Calculated properties

## TiNb$_{2}$RuN$_{2}$ (Imm2)
DFT (PBEsol) results
compression modulus: 245 GPa

## Mg$_{2}$CrSO$_{8}$ (Amm2)
PET-OMAD-S (machine-learned potential) results
compression modulus: 65 GPa

## rubidium iodide (RbI) (F-43m)
DFT (PBEsol) results
compression modulus: 7 GPa
experiment: RbI (Fm-3m): bulk modulus 11.1 GPa (298 K, adiabatic)

## Sr2AuAs (R-3m)
PET-MAD-S 1.6 (machine-learned potential) results
compression modulus: 30 GPa